formula, space group, theory, computed smallest direct gap [eV]
CuCd2GaS4, I-42m, DFT (PBE), 0.507